Simulation summary

Q: What does DFT-r2SCAN give for an O atom (bonded to 1 In and 2 Ga; 2.66 Å from the defect) at an O vacancy holding two H (charge +2; as one H on metal and a hydroxyl; the missing O was bonded to 1 In, 1 Ga and 1 Zn; nearest metals Zn at 1.9 Å, Ga at 2.0 Å, In at 2.5 Å, Ga at 2.7 Å and Ga at 3.1 Å) in amorphous InGaZnO4 (remark: not checked against measurements; a learned potential made the glass; without the cell's charged background, about 0.2 eV higher per unit of positive charge; with the core hole its sign may differ)?
A: The initial-state O 1s binding-energy shift (relative to its element's mean in the defect-free film) is 0.35 eV and the initial-state O 1s binding-energy shift (relative to the same atom without the defect) is 0.55 eV.